Calculated properties

- Sn2TeS2 (C2/m): rVV10 (remark: doubtful: the cell and its end members may not have kept one structure) mixing energy relative to Sn2Te3 and Sn2S3 in the P-3m1 structure 4.530 meV atom⁻¹